DFT results

SrFeN3 (strontium iron nitride) (space group Cmcm)
functional: r2SCAN shifted to the HSE06 gap
index of refraction along a at a wavelength of 589 nm: 5.33
refractive index n_b at 589 nm: 3.57
refractive index n_c at 589 nm: 3.11

HfSbAs (space group P4/nmm)
functional: r2SCAN meta-GGA
modulus of rigidity: 49.5 GPa
E-modulus: 128 GPa
Poisson's coefficient ν: 0.30
calculated density: 9.80 g/cm^3
bulk modulus of elasticity: 106 GPa
universal elastic anisotropy index: 0.82

Ag(C8H6ON4S)(PF6) (space group Cm)
functional: r2SCAN+rVV10
theoretical min. direct gap: 1.50 eV

SrRuO3 (space group P63/mmc)
functional: r2SCAN meta-GGA
optical dielectric constant (real part, 633 nm): 0.99
imaginary part of the dielectric function at 633 nm: 2.3

ThMo2Si2C (space group P4/mmm)
functional: r2SCAN meta-GGA
spectral position of the reflectivity minimum: 510 nm
minimum reflectance of the dip: 44 %

O3-LiTiS2
functional: r2SCAN meta-GGA
EFG asymmetry parameter η at the S site: 0.00
S quadrupolar coupling magnitude: 0.843 MHz
S NQR frequency ν_NQR (highest line): 0.421 MHz

Na2SnCl6 (sodium tin chloride) (space group P21/c)
functional: r2SCAN+rVV10
principal component of the electric field gradient at the sodium site: 0.41 ×10²¹ V/m²
EFG asymmetry parameter η at the Na site: 0.60
Na quadrupolar coupling magnitude: 1.04 MHz
Na NQR frequency ν_NQR (highest line): 0.549 MHz
principal component of the electric field gradient at the tin site: 0.99 ×10²¹ V/m²
EFG asymmetry parameter η at the Sn site: 0.92

La2Ag3Ga (space group Pmm2)
functional: r2SCAN meta-GGA
principal component of the electric field gradient at the gallium site: 8.58 ×10²¹ V/m²
EFG asymmetry parameter η at the Ga site: 0.11
Ga quadrupolar coupling magnitude: 35.5 MHz
Ga NQR frequency ν_NQR (highest line): 17.8 MHz

FeAl2I8 (iron aluminum iodide) (space group C2/m)
functional: r2SCAN+U+rVV10
V/N: 38.5 Å³/atom

BaGa2O4 (space group Cc)
functional: r2SCAN meta-GGA
m*_DOS (electrons): 0.39 mₑ
effective density of states in the conduction band at 300 K: 6.2e+18 cm⁻³
spacing of the two lowest CBs: 2.30 eV
hole mass: 7.0 mₑ
effective hole mass for density of states calculations: 10 mₑ
effective density of states in the valence band at 300 K: 8.1e+20 cm⁻³

Cs4NaAg3F12 (cesium sodium silver fluoride) (space group I4/mmm)
functional: r2SCAN shifted to the HSE06 gap
theoretical absorption threshold measured from the band-gap energy: 0.23 eV
photon energy hν at the 10 per micron onset of direct absorption: 1.87 eV
ideal solar cell efficiency for a 0.5 μm thick absorber with direct absorption only: 24.0 %

Na3ScCr2S6 (space group C2/m)
functional: r2SCAN meta-GGA
largest sphere-integrated spin magnetic moment: 2.80 μ_B